DFT results

crystal, space group, theory, volume [Å³ per atom]
In3ScO6, R3, SevenNet-0 (machine-learned potential), 13.0